{"formula": "pristine Ru(0001)", "case": "reaction Ru(tmm)(CO)3 → C7H5O3Ru* + H* (by C-H scission; Ru(tmm)(CO)3 = tricarbonyl(trimethylenemethane)ruthenium) at a full inhibitor layer of methanethiol (bound by MeSH → CH3S* + ½ H2; 6.3 per nm²), in-plane cell area 1.57 nm², pressure of the gas 10 Pa", "xc": "transition-state theory on optB88-vdW//r²SCAN+rVV10", "remark": "not checked against measurements; an unconfirmed saddle; the inhibitors move aside, over an unknown barrier; with estimated vibrations", "log10 of the rate constant from the adsorbed state in s⁻¹ at 250 °C": -8.8}